orthorhombic Sn3TiO8 (Cmmm, orthorhombic) was studied in r2SCAN meta-GGA, where its net magnetization equals 0.0 Bohr magnetons per atom.
Within r2SCAN meta-GGA, K3MoF6 (Ia-3) is found to have an incompressibility of 36 GPa.
Within r2SCAN meta-GGA, AlTi3SiN6 (P21/m) is found to have a density ρ of 4.21 g/cm^3, an energy above the convex hull of competing phases of 97 meV per atom, an atomization energy per atom of 6.20 eV atom⁻¹ and a D(E_F) of 0.17 per eV per atom.
cubic Mg31LiO32 (Pm-3m, cubic) was studied in r2SCAN meta-GGA, where its average volume per atom equals 9 Å3/atom.
Within r2SCAN meta-GGA, Pt2Tl2O7 pyrochlore is found to have an average volume per atom of 12 Å3/atom.
H at an interstitial site (H_i) in orthorhombic Nb3N5 (Cmcm, orthorhombic) was studied in r2SCAN meta-GGA, where its change in the cell's net magnetic moment due to a single hydrogen interstitial equals 0.00 μB.
triclinic WLuO4Cl (P-1, triclinic) was studied in r2SCAN meta-GGA, where its ΔH_f equals -2.8 eV atom⁻¹.
hexagonal PdBa (P63/mmc, hexagonal) was studied in r2SCAN meta-GGA, where its average volume per atom equals 31 Å3/atom.